According to r2SCAN (on a learned potential's structures, which DFT didn't relax again where its forces were small, with any size correction from that potential's own relaxations), Be<sub>2</sub>SeS (No. 115) (ion: S, by: vacancy, directions: 1) has a V_S hopping barrier E<sub>mig</sub> for the easiest percolating pathway of 2.37 eV.